Computed values

Crystal & Symmetry & Functional & Average DOS within approximately ±0.4 eV of the Fermi level [states/eV per atom] & Degree of spin polarisation around E$_{F}$ [%] & Largest local spin magnetic moment μ$_{spin}$ [μB] \\
\hline
MnPd$_{5}$Si & P4/mmm, no. 123 & r2SCAN & 0.384 & 6.65 & 4.271 \\